Cs₃Rb₂ReO₆ [C2/m] | r2SCAN | E_f: -1.77 eV per atom